At the a calculation of effective masses (r2SCAN on HSE06's structure, without spin-orbit coupling) level, chalcopyrite ZnSnP2 (I-42d) shows a hole effective mass in the lightest direction of 0.42 m_e, an effective hole mass mh* along the direction of largest mass of 0.43 m_e, an energy separation between the highest and second-highest valence bands at the VBM k-point of 0.01 eV, a minimum CB to CB+1 separation ΔE_min around the CBM of 0.36 eV, a minimum VB1–VB2 splitting over states near the VBM of 0.00 eV and an average effective mass of the heavier carrier (r2SCAN) of 0.42 m_e.

According to a calculation of effective masses (r2SCAN on HSE06+D3's structure, without spin-orbit coupling), Hf5Se2S13 (P21/m) has a hole effective mass in the lightest direction of 0.37 m_e, an effective hole mass mh* along the direction of largest mass of 2.06 m_e, an energy separation between the highest and second-highest valence bands at the VBM k-point of 0.21 eV and a minimum VB1–VB2 splitting over states near the VBM of 0.00 eV.

At the a calculation of effective masses (r2SCAN on HSE06's structure, without spin-orbit coupling) level, kyawthuite (bismuth antimonate) (C2/c, no. 15) shows a hole effective mass in the lightest direction of 0.962 m_e, an effective hole mass mh* along the direction of largest mass of 16.537 m_e and an energy separation between the highest and second-highest valence bands at the VBM k-point of 0.21 eV.

According to a calculation of effective masses (r2SCAN on HSE06's structure, without spin-orbit coupling), Ba2BiSbO6 (Fm-3m) has a hole effective mass in the lightest direction of 0.68 m_e, an effective hole mass mh* along the direction of largest mass of 0.68 m_e, an energy separation between the highest and second-highest valence bands at the VBM k-point of 1.37 eV, a minimum CB to CB+1 separation ΔE_min around the CBM of 2.43 eV and a minimum VB1–VB2 splitting over states near the VBM of 1.27 eV.

According to a calculation of effective masses (r2SCAN on HSE06's structure, without spin-orbit coupling), double perovskite cesium silver antimony chloride has a hole effective mass in the lightest direction of 0.48 m_e, an effective hole mass mh* along the direction of largest mass of 0.48 m_e, an energy separation between the highest and second-highest valence bands at the VBM k-point of 1.28 eV, a minimum CB to CB+1 separation ΔE_min around the CBM of 1.86 eV, a minimum VB1–VB2 splitting over states near the VBM of 1.18 eV and an absolute CBM offset between spin channels of 0.00 eV.

According to a calculation of effective masses (r2SCAN on HSE06's structure, without spin-orbit coupling), Ba₂CaTeO₆ (Fm3̄m, no. 225) has a hole effective mass in the lightest direction of 2.49 m_e, an effective hole mass mh* along the direction of largest mass of 2.49 m_e, an energy separation between the highest and second-highest valence bands at the VBM k-point of 0.00 eV, a smallest r²SCAN direct gap between the first and second conduction bands near the band edge of 1.01 eV and a minimum VB1–VB2 splitting over states near the VBM of 0.00 eV.

At the DFT-r2SCAN level, cadmium metagermanate ilmenite shows a hole effective mass in the lightest direction of 2.31 m_e, an effective hole mass mh* along the direction of largest mass of 3.94 m_e, an energy separation between the highest and second-highest valence bands at the VBM k-point of 0.34 eV, a minimum CB to CB+1 separation ΔE_min around the CBM of 4.17 eV and a minimum VB1–VB2 splitting over states near the VBM of 0.00 eV.

According to a calculation of effective masses (r2SCAN on HSE06's structure, without spin-orbit coupling), Rb₂PtS (Cmcm, no. 63) has a hole effective mass in the lightest direction of 0.71 m_e, an effective hole mass mh* along the direction of largest mass of 5.57 m_e, an energy separation between the highest and second-highest valence bands at the VBM k-point of 0.60 eV, a minimum CB to CB+1 separation ΔE_min around the CBM of 0.50 eV and a minimum VB1–VB2 splitting over states near the VBM of 0.53 eV.